{"formula": "RuO3* on O-precovered Ru(0001), 9.8 O nm⁻²", "case": "cell cross-section 1.02 nm^2", "xc": "rev-vdW-DF2", "minimum Ru-Ru bond length between adsorbate and surface [Å]": 2.60, "d_min(O–Ru), adsorbate O to surface Ru [Å]": 2.01, "intramolecular Ru–O bond length of the adsorbed species [Å]": 1.81}
{"formula": "gaseous Ga(NMe2)", "case": "name: (dimethylamido)gallium", "xc": "B2GP-PLYP-D3(BJ)//ωB97X-D3(BJ)", "remark": "not checked against measurements", "first adiabatic ionization energy [eV]": 7.43}
{"formula": "aqueous Si-N scission with OH⁻ as the etching species (Si(OH)3-NHCH3 cluster for SiCN)", "case": "3 extra explicit H2O, [etchant] = 1 M, associative pathway", "xc": "DLPNO-CCSD(T)/CBS//B3LYP-D4 plus ωB97M-V/SMD solvation", "remark": "this method missed its lab check", "Gibbs free energy of the fourth transition state (Si-N bond cleavage) relative to the separated reactants at 25 °C [kJ/mol]": -12.2, "Gibbs free energy change from the separated reactants to the product complex at 25 °C [kJ/mol]": -57.3}
{"formula": "gas-phase ion-pair formation e⁻ + AlBr3(thf) → AlBr2(thf)⁺ + Br⁻ + e⁻", "case": "thf: tetrahydrofuran", "xc": "PBE0-D3(BJ)//ωB97X-D3(BJ)", "remark": "not checked against measurements", "thermochemical threshold E_th(0 K) [eV]": 6.92}
{"formula": "a 6-atom W cluster on Cu(111)", "case": "lowest form found, unreacted with the surface", "xc": "DFT (PBEsol)", "remark": "the same calculation in r2SCAN+rVV10 missed its lab check; a larger cell may hold a lower, longer shape; rests on an intact structure that is metastable against reacting with the surface", "per-atom dissociation energy of the supported cluster into isolated adatoms [eV]": 3.20, "single-atom removal energy, referenced to an isolated adatom on the surface [eV]": 4.23, "E_form per atom (vs. bulk metal) [eV]": 2.37, "energy released per atom on forming the adsorbed cluster from free gas-phase atoms (positive if exothermic) [eV]": 6.77, "dissociation energy into adsorbed 4-atom and 2-atom clusters [eV]": 3.77, "dissociation energy into adsorbed 3-atom and 3-atom clusters [eV]": 3.13}
{"formula": "a regular O atom near the interface of amorphous HfO2 on amorphous InGaZnO4", "case": "0.8 Å into the amorphous HfO2 from interface 1, total charge +1, reaction: O-H → H on another O, sought towards the channel's middle", "xc": "r2SCAN meta-GGA", "remark": "one path at one site in one model; not checked against measurements", "energy barrier from the initial state to the transition state [eV]": 0.19}
{"formula": "W(110) with its terrace covered by 0.9 Cl per nm²", "case": "etch step *WOCl + *Cl → WOCl2(g) (the W is an adatom, and takes Cl from the terrace), 1.13 nm^2 surface supercell", "xc": "r2SCAN+rVV10", "remark": "not checked against measurements; a higher saddle may lie on the way; a lower path may exist", "activation energy [eV]": 1.40, "reverse barrier height referenced to the adsorbed products [eV]": 0.30}
{"formula": "hydroxylated anatase TiO2(001) with 4.7 × 10¹⁴ terminal OH cm⁻² and 4.7 × 10¹⁴ adsorbed HF cm⁻²", "case": "removal of one surface atom as TiF4(g), 1.28 nm^2 surface supercell", "xc": "RPBE//r2SCAN+rVV10", "remark": "not checked against measurements; a rebuilt layer, which a real surface needn't reach; an upper bound", "lowest-energy removal cost among the sites examined, any ligands taken off the surface [eV]": 1.16}
{"formula": "C2H6 adsorbed on bare α-quartz SiO2(0001) with siloxane-bridge termination", "case": "molecular adsorption, coverage 0.70 nm⁻²", "xc": "ωB97M-V//r2SCAN+rVV10", "remark": "not checked against measurements", "ΔE_ads (negative means binding) [eV]": -0.21}
{"formula": "interstitial N2 in a-InGaZnO with In:Ga:Zn = 10:1:1", "case": "at a site beside a void where it rests at charge 0 as an N2 molecule, with N bonded to In at 2.61 Å, In at 2.63 Å, and N bonded to Zn at 2.23 Å, Fermi level at the conduction band minimum, against N2 gas", "xc": "DD-PBE0", "remark": "a learned potential made the glass; not checked against measurements; without dispersion; one site in one model", "formation energy of the defect in the 0 charge state [eV]": 1.53}
{"formula": "NMe3 adsorbed on a free monolayer of MoS2", "case": "coverage 0.72 per nm², intact", "xc": "rev-vdW-DF2//r2SCAN+rVV10", "remark": "not checked against measurements", "ΔE_ads (negative means binding) [eV]": -0.47}
{"formula": "amorphous indium gallium zinc oxide with an atomic ratio of In:Ga:Zn = 1:3:2", "case": "Zn atom (bonded to 5 O; 2.73 Å from the defect) at an O vacancy holding one H (charge -1; as H on metal; the missing O was bonded to 1 In and 3 Ga; nearest metals Ga at 1.8 Å, Ga at 2.2 Å, In at 2.2 Å, Ga at 2.4 Å and Ga at 3.0 Å)", "xc": "LAK on r2SCAN geometries", "remark": "such values missed their lab check; a learned potential made the glass; metals trap two of the electrons, and in HSE06 such forms are almost never as stable as charge +1; includes a lasting rearrangement of the glass", "zinc-67 quadrupolar coupling C_Q [MHz]": -20.7}
{"formula": "gas-phase dissociative electron attachment e⁻ + Sn(OMe)3 → Sn(OMe)2⁻ + OCH3", "xc": "ωB97M-V//ωB97X-D3(BJ)", "remark": "not checked against measurements", "thermochemical threshold E_th(0 K) [eV]": 0.46}
{"formula": "gaseous Pt(acac)2", "case": "10 Pa in 100 Pa of N2, acac: acetylacetonate", "xc": "unimolecular rate theory on ωB97M-V//PBE0-D3(BJ)", "remark": "this method missed its lab check on main-group rates", "log k upper limit (base 10, k in s⁻¹) for total one-step unimolecular decomposition at 100 °C": -20.1, "log k upper limit (base 10, k in s⁻¹) for total one-step unimolecular decomposition at 200 °C": -11.1, "log k upper limit (base 10, k in s⁻¹) for total one-step unimolecular decomposition at 300 °C": -5.2, "log k upper limit (base 10, k in s⁻¹) for total one-step unimolecular decomposition at 400 °C": -1.1, "temperature giving an upper bound of 0.01 s⁻¹ on the total first-order rate constant for one-step unimolecular decomposition [°C]": 375}
{"formula": "amorphous In-Ga-Zn oxide (In:Ga:Zn = 4:2:3)", "case": "O atom (bonded to 2 In, 1 Ga and 1 Zn; to 2 In and 1 Zn without the defect; 3.08 Å from the defect) at an O vacancy (charge +2; the missing O was bonded to 4 In; nearest metals In at 2.3 Å, In at 2.3 Å, In at 2.6 Å, In at 2.6 Å and In at 3.3 Å)", "xc": "LAK on r2SCAN geometries", "remark": "such values missed their lab check; a learned potential made the glass", "¹⁷O quadrupolar coupling constant C_Q [MHz]": -1.81}
{"formula": "polar orthorhombic (Pca21) ZrO2 with Gd on 12.5% of the cation sites and compensating vacancies on 3.12% of the O sites", "case": "fully relaxed, one Zr28Gd4O62 special quasirandom structure (SQS), single-domain, x_1 along the long axis and x_3 along P, with P referenced to fluorite", "xc": "DFT-LDA", "remark": "not checked against measurements; a more distorted form of the stress-free polar phase is lower", "piezoelectric coefficient d33 [pm/V]": -4.5, "piezoelectric coefficient d31 [pm/V]": 13.3, "piezoelectric coefficient d32 [pm/V]": -6.1, "piezoelectric coefficient d15 [pm/V]": 3.1, "piezoelectric coefficient d24 [pm/V]": 15.7, "effective d33,f of a film clamped by its substrate, along c [pm/V]": -2.20}